PBEsol predicts that orthorhombic CrMo₂N₃ (Cmc2₁, no. 36) (+2.4% equibiaxial strain in (001), other strain components zero) has a D(E) averaged from about 0.4 eV below to about 0.4 eV above E_F of 0.664 states/eV per atom, a total energy per atom referenced to zero strain of 24.96 meV atom⁻¹ and an average in-plane stress (tensile positive) of 16.95 GPa.